SrMg2As2(10-11) grown on BeAl2O4(100) by r²SCAN+rVV10 => ideal work of separation (W_sep) 1.74 J m-2, minimum interfacial distance 1.96 angstrom, interface dipole potential -0.167 eV